{"formula": "YLuTa₂O₈", "sg": "C2, monoclinic", "xc": "DFT-r2SCAN", "minimum distance from Y to its nearest neighbors [Å]": 2.289, "maximum distance from Y to its first-shell neighbors [Å]": 2.448}